Calculated properties

Q: What does r²SCAN+rVV10 give for the etch step *Sr + *OH + HBr(g) → *Sr-Br + H2O(g) (HBr turning OH into H2O, with its Br going to Sr; once the site has reacted with 1 HBr) on bare SrO-terminated tetragonal SrTiO3(001) (lateral cell area of 1.21 nm²)?
A: The Sr-Br distance in the product between the atoms that were meant to bond is 5.27 Å.